Calculated properties

r2SCAN ΔSCF on r2SCAN+rVV10 geometries run on clean NiAl(110) surface, Hf atom (bonded to 4 N, and to Ni of the surface) of intact adsorbed Hf(NMe2)4, coverage 1.08 per nm² (remark: its lab check passed, but had no case like this; its calibration, in a metal, may not carry over; less sure for a transition metal in a compound) finished: core-level Hf 4f7/2 binding energy (from the Fermi level, calibrated to one measured line) = 15.54 eV
r2SCAN+rVV10 on rev-vdW-DF2 geometries run on clean α-Al₂O₃(0001) surface, ordered monolayer of the phosphonic acid C11H25O3P (R-PO(OH)2 → RPO3H* + H*, R = undecyl, H* on a surface anion), 2.56 molecules per nm², 1 per cell (remark: this kind of calculation missed its lab check; such changes were mostly too negative; protons moved, so the layer isn't quite the equation's product; includes a rearrangement of the surface) finished: change in work function on coating (the step in the vacuum level, with no band bending) = -0.28 eV
r2SCAN+rVV10 run on one iridium atom on free-standing monolayer 1H-MoTe₂ with oxygen in place of one tellurium of the upper face (remark: this method missed its lab check; may not be converged) finished: energy relative to the free atom (at the transition state for passing through) = -3.41 eV, energy relative to bulk Ir (at the transition state for passing through) = 4.17 eV, energy relative to an adatom on the pristine sheet (at the transition state for passing through) = 0.04 eV
r2SCAN ΔSCF on HSE06 geometries run on amorphous In₃GaZn₂O₈ with an amorphous HfO₂ overlayer, Hf atom (bonded to 6 O at 1.98 to 2.51 Å; 2.5 Å from the defect's centre; 2.5 Å into the amorphous HfO2 from the interface) at interstitial H (charge +1; 0.2 Å into the amorphous HfO2 from the interface) in a stack (remark: atoms' shifts narrowly missed their lab check; one small model of the interface; the frozen core made Hf's shifts 21% too large in test molecules) finished: core-level Hf 4f binding-energy shift (relative to the same atom without the defect) = 0.43 eV
binary-encounter-Bethe (BEB) theory on Hartree-Fock orbitals with an ωB97M-V threshold run on gaseous NiS, name: nickel monosulfide (remark: not checked against measurements; Hartree-Fock's electronic state may differ from DFT's) finished: electron-impact ionization rate coefficient (Maxwellian electrons, kT = 2 eV) = 3.7e-16 m³/s, electron-impact ionization rate coefficient (Maxwellian electrons, kT = 3 eV) = 2.5e-15 m³/s, electron-impact ionization rate coefficient (Maxwellian electrons, kT = 5 eV) = 1.3e-14 m³/s, electron-impact ionization rate coefficient (Maxwellian electrons, kT = 10 eV) = 5.6e-14 m³/s
HSE06 ΔSCF on r2SCAN+rVV10 geometries run on amorphous SiO2 with 4.1 OH per nm², C atom (in C3H7ClSi; bonded to 2 H, C and Si) of the adsorbed product of the step O-H* + O-Si(nPr)Cl2* → (O)2Si(nPr)Cl* + HCl (earlier: Si(nPr)Cl3 binds at O-H and loses Cl as HCl), coverage 0.69 per nm² (remark: not checked against measurements; one small patch, and a learned potential made the glass; the surface is metastable, as it has a lower form; the product may have lower forms) finished: core-level C 1s binding-energy shift (relative to C bonded to 2 H, C and Si in gaseous Si(nPr)Cl3) = -0.40 eV
HSE06//r2SCAN+rVV10 run on hydroxylated (0001) face of hexagonal-phase La₂O₃ in a rearranged configuration with OH, after exchanging 5.0 OH per square nanometer for bromine, removal of one surface atom as LaBr3(g), 1.20 nm² cell (remark: not checked against measurements; a rebuilt layer, which a real surface needn't reach; an upper bound) finished: removal energy (at the easiest site found, with any ligands taken from the surface) = 4.59 eV
HSE06 on r2SCAN geometries run on amorphous InGaZnO4 of low density (5.24 g/cm³), O atom (bonded to 2 In and 2 Zn at 1.95 to 2.21 Å), defect-free, quenched sample 4 (remark: such values missed their lab check; a learned potential made the glass) finished: quadrupole coupling C_Q of ¹⁷O = -2.22 MHz
PBEsol (partly with r2SCAN force constants) + T-matrix and Boltzmann transport run on beta-Ga₂O₃, Hf at the Ga position, octahedral Ga site, charge +1, no free-carrier scattering, 1e20 defects/cm³, 300 K, relaxation-time approximation (remark: the same calculation in r2SCAN missed its lab check on dopants that give free carriers; the defect's scattering is probably a little low) finished: phonon frequency (below which 50% of the heat is carried) = 2.0 THz, phonon mean free path (below which 50% of the heat is carried) = 51 nm
DFT (r2SCAN) run on amorphous In-Ga-Zn oxide (In:Ga:Zn = 1:1:2), Zn atom (bonded to 4 O; to 5 O without the defect; 3.80 Å from the defect) at an O vacancy holding one H (charge +1; as H on metal; the missing O was bonded to 1 In, 1 Ga and 2 Zn; nearest metals Zn at 1.9 Å, Ga at 1.9 Å, In at 2.2 Å, Zn at 2.4 Å and In at 3.4 Å) (remark: such values missed their lab check; a learned potential made the glass) finished: quadrupole coupling C_Q of ⁶⁷Zn = -15.9 MHz, field-gradient asymmetry η = 0.86
r2SCAN+rVV10 run on one Cl atom on free-standing graphene with a six-atom hole (one ring) whose 6 rim atoms each carry one H, at the transition state for passing through finished: harmonic wavenumber of the guest with the sheet held still (highest mode) = 299 cm-1, harmonic wavenumber of the guest with the sheet held still (2nd highest mode) = 269 cm-1, harmonic wavenumber of the guest with the sheet held still (3rd highest mode, negative if imaginary) = -144 cm-1
rev-vdW-DF2 run on CH₃N(CH)CH₂ on Ni-terminated δ-Ni₂Si(100), axes b < a < c finished: shortest bond from adsorbate C to surface Ni = 1.86 Å, longest C-N bond length within the adsorbate = 1.47 Å
HSE06 ΔSCF run on Al₂O₃ on In₀.₅Ga₀.₅As(001) with cation termination, As atom (bonded to 2 Ga at 2.48 Å and 2 In at 2.62 to 2.63 Å; 7.9 Å into the In0.5Ga0.5As from the interface) in a stack (remark: atoms' shifts narrowly missed their lab check; one small model of the interface; the alloy is an ordered stand-in) finished: core-level As 3d binding-energy shift (relative to the mean line inside the In0.5Ga0.5As) = 0.01 eV
r2SCAN+rVV10 run on bare cubic TaN(100), distorted, reaction Ru(dmpd)2 → C14H21Ru* + H* (by C-H scission, on the surface's metal atoms; Ru(dmpd)2 = bis(2,4-dimethylpentadienyl)ruthenium), 1.54 nm² cell (remark: its electronic state is in doubt; other bonds change too; the ideal slab's distortion is peculiar to this cell) finished: Bader charge of the reacting C atom at the transition state = -0.37 e, Bader charge of the reacting H atom at the transition state = -0.28 e
rev-vdW-DF2 run on surface reaction BH₃_ads → BH₂_ads + H_ads on Mo(110) with 8.9 × 10¹⁴ cm⁻² of preadsorbed Cl, 1.12 nm² cell (remark: this method missed its lab check on clean surfaces' barriers; the layer rearranges into a higher form than its reference, and a lower one may exist) finished: activation barrier from the adsorbed reactant = 0.32 eV, reverse activation barrier from the separately adsorbed products = 0.56 eV
r2SCAN-D4//PBE0-D3(BJ) run on gas-phase reaction Sn(NEtMe)4 + H2O → Sn(NEtMe)3(OH) + HNEtMe (remark: not checked against measurements; the reactants first form a complex; the barrier from the reactants' complex may be much higher) finished: activation enthalpy at 298 K (one step, from separated reactants) = -18.5 kJ/mol